{"formula": "V_O near the a-SiO2/β-Ga2O3(-201) interface", "case": "1.2 Å into the β-Ga2O3 from interface 2, at a site bonded to 3 Ga + 1 Si", "xc": "HSE06", "remark": "one site in one model", "net spin polarization N↑ − N↓ in charge state 0 [μ_B]": 0.00, "minimum Si-Ga distance across the vacancy (q = 0) [Å]": 2.82}
{"formula": "the reaction Rh(C2H4)2(acac)* → Rh(CH3C(O)CHC(CH2)O)(C2H4)2* + H* on Rh(211) precovered with 5.6 Al per nm²", "case": "1.78 nm² cell, acac: acetylacetonate", "xc": "harmonic transition-state theory on RPBE//rev-vdW-DF2", "remark": "it may split as it lands; may be too fast, as any rise to the separated fragments isn't counted", "base-10 logarithm of the forward reaction rate constant in s⁻¹ at 200 °C": 0.5, "base-10 logarithm of the forward reaction rate constant in s⁻¹ at 300 °C": 2.3, "base-10 logarithm of the forward reaction rate constant in s⁻¹ at 400 °C": 3.7}
{"formula": "clean, 2×1-reconstructed (001) face of silicon", "case": "gain peak (mostly the Si-H stretch of SiH3 bonded to Si; the 3rd highest in wavenumber of 3 such) in the infrared difference spectrum (after less before, reacting groups only, field normal to the surface, 20 cm-1 line width) of the step Si2H6(g) → Si2H5* + H* (at neighbouring atoms of two dimers in one row (bare Si and bare Ge)), computational cell 2.4 nm² in area", "xc": "r2SCAN+rVV10", "remark": "not checked against measurements; the product may have lower forms", "IR band strength gained per cell, quoted for a single line with the same peak height [km/mol]": 8.1}
{"formula": "γ-polytype InSe (R3m) where Cl occupies 2% of the Se sites, dopant density 3.4 × 10²⁰ cm⁻³", "case": "layered bulk crystal, neutral dopants repeated periodically, site touching 3 In in the upper half of its layer along z, lattice constants of the undoped crystal (r2SCAN+rVV10), SOC excluded", "xc": "LAK on r2SCAN+rVV10 geometries", "remark": "not checked against measurements", "ΔE_V on doping (host-core aligned) [eV]": -0.036, "spectral weight retained by the valence band edge [%]": 98, "Cl share of the VB edge [%]": 0.3, "ΔE_C on doping (host-core aligned) [eV]": -0.066, "spectral weight P_Km(k) of the conduction band edge state [%]": 96, "chlorine character of the conduction band edge [%]": 1.2}
{"formula": "surface reaction ZrCpCl3* + Al(CH3)2* → ZrCpCl2* + Al(CH3)2Cl* on the Al-terminated (110) surface of D0_23 ZrAl3", "xc": "harmonic transition-state theory on RPBE//rev-vdW-DF2", "remark": "the barrier may be too low, as DFT didn't follow the whole path", "log₁₀(k_1/s⁻¹), forward step, per site with θ = 1 for each adsorbed reactant, T = 200 °C": 9.4, "log₁₀(k_1/s⁻¹), forward step, per site with θ = 1 for each adsorbed reactant, T = 300 °C": 9.9, "log₁₀(k_1/s⁻¹), forward step, per site with θ = 1 for each adsorbed reactant, T = 400 °C": 10.2, "log10(k_rev/s⁻¹) at 300 °C, per site at unit coverages": 4.9}
{"formula": "Si0.5Ge0.5(100) in which the dimer Si carries OH and the dimer Ge carries H, alternating sides along the row", "case": "band of the Hf-O stretch of O bonded to Hf and Si (mixed with the motion of the slab's own bonds; one mode per cell) at the reacting site after the step O-H* + Hf(NMe2)4 → O-Hf(NMe2)3* + HNMe2, computational cell 1.2 nm² in area", "xc": "rev-vdW-DF2", "remark": "not checked against measurements; one random arrangement of the alloy; the product may have lower forms", "per-cell infrared absorption intensity for light polarized normal to the surface [km/mol]": 9.2}
{"formula": "interstitial H near the interface of amorphous ZrO2 on amorphous Al2O3", "case": "4.2 Å into the amorphous ZrO2 from interface 2, bonded to 1 O at charge +1, bonded to 2 Zr at charge -2", "xc": "HSE06", "remark": "one site in one model; the H stays a proton, with its electrons on the stack's own atoms", "net spin polarization N↑ − N↓ in charge state 0 [μ_B]": 1, "length of the shortest bond formed by the H atom, with O, charge state 0 [Å]": 0.964, "intrinsic atomic orbital (IAO) partial charge of H in charge state 0 [e]": 0.39, "maximum Hirshfeld spin moment on a single atom (Zr), charge state 0 [μ_B]": 0.44}
{"formula": "thermal atomic layer deposition of ruthenium on Ru(10-11) from Ru(dmpd)2, O2 and H2 dosed in that order", "case": "doses: 10 Pa for 2 s then 100 Pa for 10 s then 100 Pa for 10 s, with 5 s purges, dmpd: 2,4-dimethylpentadienyl", "xc": "a mean-field microkinetic model on r2SCAN+rVV10//rev-vdW-DF2 (worse than guessing on published processes)", "remark": "this model missed its lab check; the model has no sink for the precursor's carbon, so any that stays limits growth; saturation is unsure, as dense layers rebuild the surface; near this end, the cycles swing, perhaps falsely, and their mean is taken", "ALD window lower temperature limit, 50–400 °C scan [°C]": 100}
{"formula": "Si3N4 (amorphous, surface NH2: 4.3 nm⁻², surface NH: 4.3 nm⁻²)", "case": "etch step (*N)2SiF2 + HF(g) → (*N)SiF3 + *NH (HF breaking the Si-N back bond; once the site has reacted with 1 HF), Si site with initial bond lengths Si-F 1.59, 1.60 Å and Si-N 1.72, 1.73 Å, breaking the 1.72 Å bond, 1.16 nm² cell", "xc": "rev-vdW-DF2//r2SCAN+rVV10", "remark": "not checked against measurements; one patch of a glass that a learned potential made; one site of one small amorphous model; the surface is metastable, as it has a lower form", "adsorption energy E_ads before reaction (negative = exothermic) [eV]": -0.76, "reaction energy from separated reactants to product at the most favorable site found [eV]": -1.33}
{"formula": "4H-SiC", "case": "complex formed by a substitutional vanadium impurity at the Si site and a substitutional Sc impurity at the Si site, 4H host, spin-1/2 pair with charge +1 on two quasi-cubic silicon sites, roughly C1 symmetry", "xc": "r2SCAN on HSE06 geometries", "total spin population on the C atoms [electrons]": 0.88, "total spin population on the Sc atoms [electrons]": 0.10, "total spin population on the Si atoms [electrons]": 0.03, "total spin population on the V atoms [electrons]": -0.01}
{"formula": "a-SiO2 with 2.1 OSi(CH3)3 and 2.1 OH per nm²", "case": "recoil ejection of H from the surface, 8.55 eV primary knock-on atom H, 3.80 Å deeper than the outermost atom, 1 H–O bond to the slab, directed along the normal toward vacuum, 1.45 nm² cell, 0 K, one simulation", "xc": "r2SCAN molecular dynamics", "remark": "a learned potential made the glass", "potential energy change at 15.12 fs [eV]": 5.97, "potential energy change at 18.27 fs [eV]": 6.18, "potential energy change at 21.54 fs [eV]": 6.37, "potential energy change at 24.84 fs [eV]": 6.28, "potential energy change at 28.13 fs [eV]": 6.05, "potential energy change at 31.43 fs [eV]": 5.97}
{"formula": "amorphous In-Ga-Zn oxide (In:Ga:Zn = 1:4:1)", "case": "O atom (bonded to 1 In and 2 Ga at 1.88 to 2.05 Å), defect-free, quenched sample 3", "xc": "r2SCAN with semicore states", "remark": "such values missed their lab check; a learned potential made the glass", "C_Q(¹⁷O) [MHz]": 5.16}
{"formula": "rearranged form of fluorinated β-Ga2O3(010), with terminal F and bridging F", "case": "recoil ejection of O from the surface, O atom 3.01 Å below the topmost atom, with 4 O-Ga bonds to the surface, recoil along the outward surface normal, 1.37 nm² cell, 0 K", "xc": "PBEsol on r2SCAN geometries", "remark": "not checked against measurements", "rigid dissociation energy for loss of neutral O (no atoms relaxed) [eV]": 8.37}
{"formula": "initially bare ZrN(100) after substitution of 4.8 N/nm² by O", "case": "reaction N(surface) + H2O(g) + 1/2 H2(g) → O(surface) + NH3(g), periodic surface cell, 0.84 nm² in area", "xc": "r2SCAN+rVV10", "remark": "not checked against measurements", "coverage-averaged reaction energy, 0 → this coverage [eV]": -0.29, "average reaction energy from 2.4 per nm² to this coverage [eV]": -0.24}
{"formula": "HfO2", "sg": "P4_2/nmc", "case": "decohesion between adjacent (100) planes, tetragonal structure, cut between atomic planes 1.79 Å apart, mixed Hf–O termination on both sides", "xc": "HSE06 on r2SCAN geometries", "remark": "not checked against measurements; may depend on the slab's thickness", "work of cleavage into two relaxed (1×1) surfaces [J/m2]": 2.69}
{"formula": "bare Cu(110)", "case": "ordered monolayer of the thiol C12H26S (R-SH → RS* + ½ H2, R = dodecyl), 4.46 molecules per nm², 2 per cell", "xc": "rev-vdW-DF2", "remark": "not checked against measurements", "Φ_bare [eV]": 4.72}
{"formula": "SiH2(NHtBu)2 adsorbed on bare Cu2O(111)", "case": "coverage 0.81 per nm², intact", "xc": "r2SCAN+rVV10", "remark": "at best metastable, as a reacted form is lower in r2SCAN+rVV10", "surface deformation energy [eV]": 0.60, "molecular deformation energy on adsorption [eV]": 0.36, "adsorbate-surface interaction energy E_int at the adsorbed geometry [eV]": -3.01, "ΔE_c,nl on adsorption (nonlocal dispersion term) [eV]": -0.82}
{"formula": "glassy In2O3", "case": "In atom (with a share of the trapped electrons; neighbours O at 2.15, 2.23, 2.26, 2.29 and 2.33 Å; nearest metal In at 3.05 Å; 2.22 Å from the defect) at an O vacancy holding one H (charge -1; as H on metal; the missing O was bonded to 4 In; nearest metals In at 1.9 Å, In at 2.2 Å, In at 2.4 Å, In at 2.4 Å and In at 3.4 Å)", "xc": "LAK on r2SCAN geometries", "remark": "such values missed their lab check, which had only other elements; a learned potential made the glass; it may ionize in a larger cell; metals trap two of the electrons, and in HSE06 such forms are almost never as stable as charge +1; includes a lasting rearrangement of the glass; the sign means little, as η is near 1", "quadrupole coupling constant C_Q of ¹¹⁵In [MHz]": 150, "η (EFG)": 0.82}
{"formula": "zinc-blende AlP", "case": "substitutional Cr impurity at the Al site, defect charge +1, spin moment 2 μ_B, concentration 1·10²⁰ cm⁻³, neglecting scattering by free electrons and holes", "xc": "PBEsol (partly with r2SCAN force constants) + T-matrix and Boltzmann transport", "remark": "the same calculation in r2SCAN missed its lab check on dopants that give free carriers; the defect's scattering is probably a little low; leaves out scattering by the defect's spin or reorientation", "lattice thermal conductivity at 300 K with defect scattering from force-constant changes only [W/mK]": 64.8}
{"formula": "zinc-blende InP", "case": "substitutional Rh impurity at the In site, total spin moment of 1 μB in the +1 charge state and 2 μB in the 0 charge state", "xc": "r²SCAN", "remark": "the spin is unsure; such values missed their lab check", "free-to-bound emission linewidth at 0 K (electron capture in charge state +1) [eV]": 0.12, "emission FWHM at 0 K for hole capture in charge state 0 [eV]": 0.12}
{"formula": "α-GaN", "case": "Cd–Cd defect pair (Cd_{Ga}–Cd_{Ga}), charge +1, spin 3/2, about C1 symmetry, nucleus: Ga with 4 N at 1.90 to 1.96 Å, 4.09 Å from the atom with the most spin", "xc": "PBEsol on HSE06 geometries", "⁶⁹Ga quadrupolar coupling constant C_Q [MHz]": 12.2, "spin density integrated over the atom's Voronoi cell [electrons]": 0.003}
{"formula": "fluorite CaF2", "case": "vacancy–O defect pair (V_{F}–O_{F}), charge +1, C2v symmetry, local vibrational mode: the only one", "xc": "PBEsol at r2SCAN's lattice", "remark": "may lie within the host's longitudinal optical band", "wave number within the harmonic approximation [cm-1]": 429}
{"formula": "FeSi-type RuSi", "sg": "P2_13", "case": "interstitial Pd atom", "xc": "r²SCAN", "Bader charge of the Pd atom in charge state 0 [e]": -1.72, "Bader charge of the Pd atom in charge state -1 [e]": -1.73}
{"formula": "BN", "sg": "F-43m", "case": "H–vacancy defect pair (H_{i}–V_{B}), charge -1, spin 1/2, about Cs symmetry, nucleus: N with 3 B at 1.48 to 1.50 Å, 2.77 Å from the atom with the most spin, mean of 2 alike", "xc": "PBEsol on HSE06 geometries", "¹⁴N Fermi contact hyperfine constant [MHz]": 9.02, "dipolar hyperfine coupling T of ¹⁴N (A∥ = A_iso + 2T) [MHz]": 6.06, "¹⁴N quadrupole coupling constant e²qQ/h [MHz]": -1.94, "spin density integrated over the atom's Voronoi cell [electrons]": 0.112}
{"formula": "the reaction SiClF2* → SiClF* + F* on Si/Ti-terminated Ti5Si3(0001)", "xc": "RPBE//rev-vdW-DF2", "remark": "not checked against measurements; the program warned about an electronic state", "reaction energy E_rxn, non-interacting separate adsorbates [eV]": -0.73}
{"formula": "slab model of the orthorhombic Pca21 Hf0.5Zr0.5O2 (111) surface (free-standing, 6 cation layers)", "case": "polar axis c, Hf and Zr in alternate planes, 1×2 cell, with 2 × (OH⁻ added on the positive face and H⁺ added on the negative face), doped with 1 Si for Hf per 91 Å² cell, dopants in the outermost cation layer at the polarization's negative face", "xc": "r2SCAN on r2SCAN+rVV10 geometries", "remark": "not checked against measurements", "solution energy with α-cristobalite consumed and monoclinic HfO2 released [eV per Si]": 0.656}
{"formula": "Ir(111) surface carrying 7.9 adsorbed oxygen atoms per nm², with no termination before adsorption", "case": "removal of one surface atom as Ir(g), periodic surface cell, 0.76 nm² in area", "xc": "rev-vdW-DF2//r2SCAN+rVV10", "remark": "not checked against measurements; an upper bound", "removal energy at the easiest site found, with any ligands taken from the surface [eV]": 8.45}
{"formula": "a Si dangling bond (backed by two C and one N) near the interface of nitrided SiO2 on 4H-SiC(11-20)", "case": "0.6 Å into the 4H-SiC from interface 1, total charge 0, reaction: Si-H + NH3 → Si-NH2 + H2", "xc": "HSE06", "remark": "one path at one site in one model; the bonds that change differ from those named; not checked against measurements", "transition-state energy E_TS referenced to the isolated neutral passivated dangling bond and NH3(g) [eV]": 1.76}
{"formula": "3-atom Fe nanocluster on W(110) with O occupying threefold hollows in a (2×1) superstructure at 50% of a monolayer", "case": "lowest-energy motif found, surface reactions not excluded", "xc": "r2SCAN+rVV10", "remark": "this method missed its lab check; it reacts with the surface, and a lower structure may well be missing", "−E_form per atom of the adsorbed cluster, relative to isolated adatoms (positive = stable) [eV]": 0.47, "per-atom energy with the bulk metal as zero [eV]": 0.89, "cohesive energy per atom of the adsorbed cluster, including its bonding to the surface, vs. free atoms (positive = bound) [eV]": 4.00}
{"formula": "manganese adatom on silver (111)", "case": "before reaction with the surface", "xc": "PBEsol", "remark": "the same calculation in r2SCAN+rVV10 missed its lab check", "−E_ads, relative to the free atom (positive for stable adsorption) [eV]": 2.30}
{"formula": "an extra Ir atom in amorphous Ta2O5", "case": "charge 0, mean over cells' lowest sites", "xc": "PBEsol on r2SCAN geometries", "remark": "not checked against measurements; a learned potential made the glass", "solution energy with bulk iridium as the reference state [eV]": 3.60, "incorporation energy relative to an isolated Ir atom [eV]": -4.77}
{"formula": "α-Al2O3", "sg": "R-3c", "case": "Ag on Al's site, charge -1, spin 1/2, about C1 symmetry, nucleus: O with 3 Al at 1.80 to 1.92 Å and 1 Ag at 2.27 Å, 2.27 Å from the atom with the most spin", "xc": "HSE06", "isotropic hyperfine parameter a for ¹⁷O [MHz]": -17.3, "¹⁷O anisotropic HFCC A_aniso (A∥ = A_iso + 2A_aniso) [MHz]": -9.26, "¹⁷O quadrupolar coupling constant C_Q [MHz]": 2.31, "quadrupole asymmetry parameter": 0.75, "spin density integrated over the atom's Voronoi cell [electrons]": 0.049, "s contribution to the site's PAW-sphere spin magnetisation [electrons]": 0.002}